DFT results

When an O atom (bonded to 1 Si at 1.65 Å and 2 Zn at 2.05 to 2.09 Å; bonded to the added Si; 1.5 Å into the amorphous InGaZn4O7 from the interface) at Si on Zn's site with added H (charge +3; 2.3 Å into the amorphous InGaZn4O7 from the interface) in a stack of amorphous Al2O3 on amorphous InGaZn4O7 is calculated with PBEsol ΔSCF on HSE06 geometries (remark: atoms' shifts narrowly missed their lab check; one small model of the interface; includes a wider rearrangement of the stack), the core-level O 1s binding-energy shift (relative to the mean line inside the amorphous InGaZn4O7 without the defect) is 1.42 eV, the initial-state part of the O 1s shift (relative to the mean line inside the amorphous InGaZn4O7 without the defect) is 0.88 eV and the final-state (screening) part of the O 1s shift (relative to the mean line inside the amorphous InGaZn4O7 without the defect) is 0.54 eV.
We ran r2SCAN ΔSCF on r2SCAN+rVV10 geometries on an O atom (bonded to H and C, and to Al of the surface) of intact adsorbed tBuOH on amorphous Al<sub>2</sub>O<sub>3</sub> bearing 7.2 OH groups per square nanometer (at a coverage of 0.90/nm²) (remark: not checked against measurements; one small patch, and a learned potential made the glass; the surface is metastable, as it has a lower form) and found that its core-level O 1s binding-energy shift (relative to O bonded to H and C in gaseous tBuOH) is 1.00 eV, its initial-state part of the O 1s shift (relative to O bonded to H and C in gaseous tBuOH) is 2.16 eV and its final-state (screening) part of the O 1s shift (relative to O bonded to H and C in gaseous tBuOH) is -1.16 eV.
We ran LAK ΔSCF on r2SCAN geometries on the O atom (of those within 4 Å) whose 1s level changes most at an O vacancy (charge +2) in amorphous InGaZnO<sub>4</sub> with a low mass density of 4.75 g cm⁻³ (remark: not checked against measurements; a learned potential made the glass; without the cell's charged background, about 0.2 eV higher per unit of positive charge; some sites aren't minima in HSE06; some sites include a lasting rearrangement of the glass) and found that its core-level O 1s binding-energy shift (relative to its element's mean in the defect-free film, mean over 31 sites) is 0.55 eV, its core-level O 1s binding-energy shift (relative to its element's mean in the defect-free film, lowest of 31 sites) is -0.26 eV, its core-level O 1s binding-energy shift (relative to its element's mean in the defect-free film, highest of 31 sites) is 1.17 eV, its core-level O 1s binding-energy shift (relative to its element's mean in the defect-free film, mean over the 3 sites where it's bonded to 2 Ga and 1 Zn) is 0.75 eV, its core-level O 1s binding-energy shift (relative to its element's mean in the defect-free film, mean over the 4 sites where it's bonded to 2 In and 1 Ga) is 0.23 eV and its core-level O 1s binding-energy shift (relative to its element's mean in the defect-free film, mean over the 3 sites where it's bonded to 3 In and 1 Zn) is 0.08 eV.
When an O atom (neighbours Zn at 1.83 Å (which has 3 O), Zn at 1.92 Å (4 O), In at 2.12 Å (6 O), Zn at 2.50 Å (5 O); 3.26 Å from the defect) at an O vacancy holding one H (charge +1; as H on metal; the missing O was bonded to 1 In and 2 Zn; nearest metals Zn at 1.8 Å, In at 2.0 Å, Zn at 3.0 Å, Zn at 3.1 Å and Ga at 3.1 Å) in amorphous In-Ga-Zn-O (In:Ga:Zn = 1:1:4) is calculated with LAK ΔSCF on r2SCAN geometries (remark: not checked against measurements; a learned potential made the glass; without the cell's charged background, about 0.2 eV higher per unit of positive charge), the core-level O 1s binding-energy shift (relative to its element's mean in the defect-free film) is 0.12 eV.
When the O atom (of those within 4 Å) whose 1s level changes most at an O vacancy holding one H (charge -1; with two electrons trapped on metals) in amorphous indium zinc oxide with an atomic In:Zn ratio of 1:2 is calculated with HSE06 ΔSCF on r2SCAN geometries (remark: not checked against measurements; a learned potential made the glass; without the cell's charged background, about 0.2 eV higher per unit of positive charge; most sites may ionize in a larger cell; most sites are probably less stable than at charge +1), the core-level O 1s binding-energy shift (relative to its element's mean in the defect-free film, mean over 4 sites) is -0.10 eV, the core-level O 1s binding-energy shift (relative to its element's mean in the defect-free film, lowest of 4 sites) is -1.13 eV and the core-level O 1s binding-energy shift (relative to its element's mean in the defect-free film, highest of 4 sites) is 0.37 eV.
When an O atom (bonded to 3 Hf at 2.08 to 2.13 Å; 6.5 Å into the amorphous HfO2 from the interface) in a stack of HfO2 on Si(001) is calculated with HSE06 ΔSCF (remark: atoms' shifts narrowly missed their lab check; one small model of the interface), the core-level O 1s binding-energy shift (relative to the mean line inside the amorphous HfO2) is 0.11 eV.
When an O atom (of a hydroxyl; neighbours Zn at 2.01 Å (which has 5 O), Zn at 2.04 Å (4 O), Zn at 2.08 Å (5 O); H at 1.007 Å; 1.01 Å from the defect) at interstitial H (charge +1; as a hydroxyl; nearest metals Zn at 2.3 Å, Zn at 2.3 Å, Zn at 2.5 Å, In at 2.6 Å and In at 2.7 Å) in amorphous In-Ga-Zn oxide (In:Ga:Zn = 3:1:2) is calculated with LAK ΔSCF on r2SCAN geometries (remark: a learned potential made the glass; without the cell's charged background, about 0.2 eV higher per unit of positive charge), the core-level O 1s binding-energy shift (relative to its element's mean in the defect-free film) is 0.85 eV.
When an O atom (neighbours Zn at 1.82 Å (which has 4 O), Ga at 1.82 Å (4 O), Zn at 1.94 Å (4 O); 3.88 Å from the defect) at an O vacancy holding one H (charge -1; as H on metal; the missing O was bonded to 1 In, 2 Ga and 1 Zn; nearest metals Ga at 1.7 Å, Ga at 1.7 Å, Zn at 1.9 Å, In at 2.6 Å and Ga at 3.2 Å) in amorphous In-Ga-Zn oxide (In:Ga:Zn = 1:3:6) is calculated with HSE06 ΔSCF on r2SCAN geometries (remark: not checked against measurements; a learned potential made the glass; metals trap two of the electrons, and in HSE06 such forms are almost never as stable as charge +1; without the cell's charged background, about 0.2 eV higher per unit of positive charge), the core-level O 1s binding-energy shift (relative to its element's mean in the defect-free film) is -0.39 eV.
When an O atom (bonded to 3 Hf at 2.00 to 2.65 Å; 3.8 Å from the defect's centre; 4.2 Å into the amorphous HfO2 from the interface) at a regular Hf atom (as a self-trapping site) (charge -2; 2.0 Å into the amorphous HfO2 from the interface) in a stack of bilayer of a-HfO<sub>2</sub> on top of a-SiO<sub>2</sub> is calculated with HSE06 ΔSCF (remark: atoms' shifts narrowly missed their lab check; one small model of the interface; includes a wider rearrangement of the stack), the core-level O 1s binding-energy shift (relative to the same atom without the defect) is -0.75 eV.
We ran HSE06 ΔSCF on an O atom (bonded to 2 Si at 1.63 to 1.65 Å with an angle of 132°; 3.3 Å from the defect's centre; 1.7 Å into the amorphous SiO2 from the interface) at an O vacancy (charge 0; 0.4 Å into the Si from the interface) in a stack of SiO<sub>2</sub>/Si(001) (model 3) (remark: atoms' shifts narrowly missed their lab check; one small model of the interface) and found that its core-level O 1s binding-energy shift (relative to the mean line inside the amorphous SiO2 without the defect) is -0.74 eV.
We ran r2SCAN ΔSCF on an O atom (neighbours Ga at 1.81 Å (which has 4 O), In at 2.15 Å (6 O), In at 2.16 Å (4 O); 2.86 Å from the defect) at an O vacancy holding one H (charge -1; as H on metal; the missing O was bonded to 2 In, 1 Ga and 1 Zn; nearest metals Ga at 2.1 Å, In at 2.1 Å, Zn at 2.4 Å, In at 2.5 Å and In at 3.6 Å) in amorphous In-Ga-Zn-O (In:Ga:Zn = 3:2:1) (remark: not checked against measurements; a learned potential made the glass; metals trap two of the electrons, and in HSE06 such forms are almost never as stable as charge +1; includes a lasting rearrangement of the glass; without the cell's charged background, about 0.2 eV higher per unit of positive charge) and found that its core-level O 1s binding-energy shift (relative to its element's mean in the defect-free film) is -0.54 eV.
When N on C's site next to O on C's site in 4H-SiC (P63mc) (4H polytype, charge +1, on the C site with 4 Si at 1.89 Å, atom: O with 3 Si at 1.79 to 1.83 Å, part of the defect) is calculated with HSE06 ΔSCF on r2SCAN geometries (remark: such values missed their lab check), the core-level O 1s binding-energy shift (relative to O on C's site at charge +2) is -1.13 eV.
We ran HSE06 ΔSCF on r2SCAN+rVV10 geometries on an O atom (in C4H13HfN2O; bonded to H and Hf) of the adsorbed product of the step O-Hf(NMe2)3* + H2O → O-Hf(NMe2)2(OH)* + HNMe2 (earlier: Hf(NMe2)4 binds at O-H and loses NMe2 as HNMe2) on surface-hydroxylated m-HfO<sub>2</sub>(-111) (2.3 OH_t and 2.3 OH_br per nm²) (at a coverage of 0.76/nm²) (remark: not checked against measurements; the product may have lower forms) and found that its core-level O 1s binding-energy shift (relative to O bonded to 2 H in gaseous H2O) is -3.24 eV.
We ran r2SCAN ΔSCF on r2SCAN+rVV10 geometries on an O atom (bonded to Ru) of intact adsorbed RuO4 on Ru(0001), with a quarter layer of O in hcp hollows (2×2) (coverage 0.99 per nm²) (remark: not checked against measurements; partly dissociated, with a bond stretched by over 18%; at best metastable, as a reacted form is lower) and found that its core-level O 1s binding-energy shift (relative to O bonded to Ru in gaseous RuO4, after adding the adsorbate-free surface's work function) is -4.46 eV, its initial-state part of the O 1s shift (relative to O bonded to Ru in gaseous RuO4, after adding the adsorbate-free surface's work function) is -1.06 eV and its final-state (screening) part of the O 1s shift (relative to O bonded to Ru in gaseous RuO4, after adding the adsorbate-free surface's work function) is -3.40 eV.
We ran r2SCAN ΔSCF on an O atom (neighbours Zn at 1.97 Å (which has 4 O), In at 2.10 Å (5 O), In at 2.29 Å (7 O), In at 2.34 Å (6 O); 2.83 Å from the defect) at interstitial H (charge -1; as H on metal; nearest metals Ga at 1.6 Å, In at 2.2 Å, Ga at 3.0 Å, Zn at 3.0 Å and Ga at 3.3 Å) in amorphous In-Ga-Zn-O (In:Ga:Zn = 2:3:1) (remark: not checked against measurements; a learned potential made the glass; usually not the lowest form at this charge; includes a lasting rearrangement of the glass; without the cell's charged background, about 0.2 eV higher per unit of positive charge) and found that its core-level O 1s binding-energy shift (relative to its element's mean in the defect-free film) is -1.21 eV.
When an O atom (neighbours Ga at 1.81 Å (which has 4 O), Ga at 1.85 Å (4 O), Zn at 2.13 Å (4 O), In at 2.35 Å (6 O); 3.1 Å from the defect) at an O vacancy (charge +2; the missing O was bonded to 1 In, 1 Ga and 2 Zn; nearest metals Zn at 2.3 Å, Zn at 2.3 Å, Ga at 2.9 Å, Ga at 3.2 Å and In at 3.7 Å) in amorphous In-Ga-Zn-O (In:Ga:Zn = 4:2:3) is calculated with HSE06 ΔSCF on r2SCAN geometries (remark: not checked against measurements; a learned potential made the glass; includes a lasting rearrangement of the glass; without the cell's charged background, about 0.2 eV higher per unit of positive charge), the core-level O 1s binding-energy shift (relative to its element's mean in the defect-free film) is 1.31 eV.
We ran PBEsol ΔSCF on HSE06 geometries on an O atom (bonded to 3 Hf at 2.04 to 2.21 Å; 5.0 Å from the defect's centre; 4.3 Å into the amorphous HfO2 from the interface) at an O vacancy (charge +1; spin moment 1 μB; 1.7 Å into the amorphous HfO2 from the interface) in a stack of bilayer of a-HfO<sub>2</sub> on top of a-Al<sub>2</sub>O<sub>3</sub> (remark: atoms' shifts narrowly missed their lab check; one small model of the interface; the mean of any spin-split line; includes a wider rearrangement of the stack; the carrier is trapped on other atoms nearby) and found that its core-level O 1s binding-energy shift (relative to the same atom without the defect) is 1.00 eV.
When an O atom (in a molecule with no bond to the surface; bonded to H and O; donating an H bond to O; one of 2 alike) of intact adsorbed H2O2 on amorphous SiO<sub>2</sub> bearing 4.1 OH groups per square nanometer (at a coverage of 0.69/nm²) is calculated with r2SCAN ΔSCF on r2SCAN+rVV10 geometries (remark: not checked against measurements; one small patch, and a learned potential made the glass; the surface is metastable, as it has a lower form; less sure, as electrons probably drifted into a level that the hole pulls down), the core-level O 1s binding-energy shift (relative to O bonded to H and O in gaseous H2O2) is -0.85 eV and the final-state (screening) part of the O 1s shift (relative to O bonded to H and O in gaseous H2O2) is -1.30 eV.
When an O atom (bonded to 1 H at 0.98 Å and 2 Al at 1.80 to 1.81 Å; bonded to the added H; 0.5 Å into the amorphous SiO2 from the interface) at interstitial H (charge +1; 1.5 Å into the amorphous SiO2 from the interface) in a stack of bilayer of a-Al<sub>2</sub>O<sub>3</sub> on top of a-SiO<sub>2</sub> is calculated with r2SCAN ΔSCF on HSE06 geometries (remark: atoms' shifts narrowly missed their lab check; one small model of the interface; includes a wider rearrangement of the stack), the core-level O 1s binding-energy shift (relative to the same atom without the defect) is 1.86 eV.
When an O atom (neighbours Ga at 1.83 Å (which has 4 O), Ga at 1.85 Å (4 O), Ga at 2.10 Å (5 O); 3.38 Å from the defect) at an O vacancy holding one H (charge +1; as H on metal; the missing O was bonded to 3 Ga; nearest metals Ga at 1.8 Å, Ga at 1.9 Å, Ga at 2.4 Å, Ga at 3.3 Å and Ga at 3.6 Å) in Ga<sub>2</sub>O<sub>3</sub> (amorphous) is calculated with r2SCAN ΔSCF (remark: not checked against measurements; a learned potential made the glass; without the cell's charged background, about 0.2 eV higher per unit of positive charge), the core-level O 1s binding-energy shift (relative to its element's mean in the defect-free film) is 0.25 eV.
When an O atom (in C2CoNO3; bonded to C; one of 2 alike) of reacted Co(CO)3(NO) (split into C2CoNO3 (on Rh) and CO (on Rh)) on Rh(111) (clean surface) (at a coverage of 1.01/nm²) is calculated with RPBE ΔSCF on r2SCAN+rVV10 geometries (remark: not checked against measurements; other products may be lower), the core-level O 1s binding-energy shift (relative to O bonded to C in gaseous Co(CO)3(NO), after adding the adsorbate-free surface's work function) is -3.78 eV.
When a random atom in amorphous indium gallium oxide with an atomic In:Ga ratio of 1:1 (no defects) is calculated with LAK ΔSCF on r2SCAN geometries (remark: not checked against measurements; a learned potential made the glass), the core-level O 1s binding-energy shift (relative to its element's mean in the defect-free film, mean over the 3 sites where it's bonded to 3 In) is -0.59 eV, the core-level O 1s binding-energy shift (relative to its element's mean in the defect-free film, mean over the 5 sites where it's bonded to 3 In and 1 Ga) is 0.20 eV and the core-level O 1s binding-energy shift (relative to its element's mean in the defect-free film, mean over the 8 sites where it's bonded to 1 In and 2 Ga) is 0.24 eV.
When As<sub>Zn</sub> in B4 zinc monoxide (charge +1, atom: O with 1 As at 1.84 Å and 3 Zn at 2.07 to 2.13 Å, 1.8 Å from the defect) is calculated with r2SCAN ΔSCF (remark: such values missed their lab check), the core-level O 1s binding-energy shift (relative to the perfect crystal) is 1.42 eV, the initial-state part of the O 1s shift (relative to the perfect crystal) is 1.65 eV and the final-state (screening) part of the O 1s shift (relative to the perfect crystal) is -0.23 eV.
We ran r2SCAN ΔSCF on an O atom (neighbours Ga at 1.85 Å (which has 4 O), In at 2.10 Å (5 O), In at 2.19 Å (6 O)) in amorphous In-Ga-Zn-O (In:Ga:Zn = 3:1:1) (sample 2, generated by quenching, no defect introduced) (remark: not checked against measurements; a learned potential made the glass) and found that its core-level O 1s binding-energy shift (relative to its element's mean in the defect-free film) is 0.33 eV.
We ran r2SCAN ΔSCF on Al on Hf's site next to Al on Hf's site in HfZrO4 (Pc) (polar orthorhombic phase, Hf and Zr in alternate (001) planes, charge -2, atom: O with 1 Al at 1.85 Å and 2 Zr at 2.01 to 2.15 Å, 1.9 Å from the defect) (remark: such values missed their lab check) and found that its core-level O 1s binding-energy shift (relative to the same site in the perfect crystal) is -1.11 eV, its core-level O 1s binding-energy shift (relative to the mean over O's sites in the perfect crystal) is -0.88 eV, its initial-state part of the O 1s shift (relative to the same site in the perfect crystal) is -1.22 eV and its final-state (screening) part of the O 1s shift (relative to the same site in the perfect crystal) is 0.11 eV.
We ran PBEsol ΔSCF on r2SCAN geometries on an O atom (bonded to 3 Al at 1.77 to 1.87 Å; 4.7 Å into the amorphous Al2O3 from the electrode's outer plane) in a stack of amorphous Al2O3 between Mo(110) electrodes with 6.2 more O per nm² (remark: atoms' shifts narrowly missed their lab check; one small model of the interface; the stack has a lower, rebuilt form; the shift's zero is unsure by a few tenths of an eV) and found that its core-level O 1s binding-energy shift (relative to the mean line 3 to 5.5 Å from the metal in the amorphous Al2O3) is 0.06 eV, its initial-state part of the O 1s shift (relative to the mean line 3 to 5.5 Å from the metal in the amorphous Al2O3) is 0.00 eV and its final-state (screening) part of the O 1s shift (relative to the mean line 3 to 5.5 Å from the metal in the amorphous Al2O3) is 0.06 eV.
When an O atom (in CO; bonded to C; one of 2 alike) of reacted dicobalt hexacarbonyl tert-butylacetylene (split into C10H9Co2O4 (on Al and Ru), 2 × CO (on Ru) and H (on Ru)) on clean (110) surface of RuAl (at a coverage of 1.00/nm²) is calculated with r2SCAN ΔSCF on r2SCAN+rVV10 geometries (remark: not checked against measurements; other products may be lower), the core-level O 1s binding-energy shift (relative to O bonded to C in gaseous CCTBA, after adding the adsorbate-free surface's work function) is -3.13 eV, the initial-state part of the O 1s shift (relative to O bonded to C in gaseous CCTBA, after adding the adsorbate-free surface's work function) is -0.80 eV and the final-state (screening) part of the O 1s shift (relative to O bonded to C in gaseous CCTBA, after adding the adsorbate-free surface's work function) is -2.33 eV.
We ran r2SCAN ΔSCF on HSE06 geometries on an O atom (bonded to 1 Sn at 1.92 Å and 2 In at 2.15 to 2.18 Å; bonded to the added Sn; 1.1 Å into the amorphous InGaZnO4 from the interface) at Sn on Ga's site with added H (charge +2; 3.1 Å into the amorphous InGaZnO4 from the interface) in a stack of bilayer of a-SiO<sub>2</sub> on top of a-InGaZnO<sub>4</sub> (remark: atoms' shifts narrowly missed their lab check; one small model of the interface) and found that its core-level O 1s binding-energy shift (relative to the same atom without the defect) is 0.97 eV.
When an O atom (bonded to 3 Al at 1.74 to 1.93 Å; 4.2 Å into the amorphous Al2O3 from the interface) in a stack of amorphous ZrO2 on amorphous Al2O3 is calculated with PBEsol ΔSCF on HSE06 geometries (remark: atoms' shifts narrowly missed their lab check; one small model of the interface; includes this model's interface dipole), the core-level O 1s binding-energy shift (relative to the mean line inside the amorphous ZrO2) is 0.96 eV, the initial-state part of the O 1s shift (relative to the mean line inside the amorphous ZrO2) is -0.22 eV and the final-state (screening) part of the O 1s shift (relative to the mean line inside the amorphous ZrO2) is 1.18 eV.
When an O atom (bonded to 3 In at 2.03 to 2.10 Å; 1.6 Å into the amorphous In2O3 from the interface) in a stack of bilayer of a-HfO<sub>2</sub> on top of a-In<sub>2</sub>O<sub>3</sub> is calculated with HSE06 ΔSCF (remark: atoms' shifts narrowly missed their lab check; one small model of the interface), the core-level O 1s binding-energy shift (relative to the mean line inside the amorphous In2O3) is -0.53 eV.
We ran r2SCAN ΔSCF on HSE06 geometries on an O atom (bonded to 3 Al at 1.75 to 2.01 Å; 2.0 Å into the amorphous Al2O3 from the interface) in a stack of orthorhombic Hf0.5Zr0.5O2(100) on amorphous Al2O3 (remark: atoms' shifts narrowly missed their lab check; one small model of the interface; the alloy is an ordered stand-in; includes this model's interface dipole) and found that its core-level O 1s binding-energy shift (relative to the mean line inside the orthorhombic Hf0.5Zr0.5O2) is 0.37 eV.
When an O atom (of a hydroxyl; neighbours In at 2.23 Å (which has 6 O), In at 2.26 Å (6 O), In at 2.29 Å (6 O); H at 0.973 Å; 0.97 Å from the defect) at interstitial H (charge -1; as a hydroxyl; nearest metals In at 2.7 Å, In at 2.9 Å, In at 2.9 Å, In at 3.0 Å and In at 3.2 Å) in In<sub>2</sub>O<sub>3</sub> (amorphous) is calculated with HSE06 ΔSCF on r2SCAN geometries (remark: a learned potential made the glass; the structure isn't a minimum in HSE06; it may ionize in a larger cell; metals trap two of the electrons, and in HSE06 such forms are almost never as stable as charge +1; includes a lasting rearrangement of the glass; without the cell's charged background, about 0.2 eV higher per unit of positive charge), the core-level O 1s binding-energy shift (relative to its element's mean in the defect-free film) is 1.38 eV.